Within transition-state theory on rev-vdW-DF2//r2SCAN+rVV10, TiBr4 adsorbed on a full inhibitor layer of aniline (bound by aniline → C6H6N* + ½ H2; 4.5 per nm²) on pristine TiN(100) (1.78 nm² surface unit cell, gas-phase pressure of 10 Pa) (remark: not checked against measurements; with estimated vibrations) is found to have a log10 of the equilibrium fractional coverage of the molecular (non-dissociated) precursor state at 400 °C, ignoring its reactions of -10.9.